We ran PET-OMat-S (machine-learned potential) on Ni substituting for Co (12-fold site) in YCo9Si2 in I41/amd (1 in 18) and found that its substitution energy is -0.2 eV.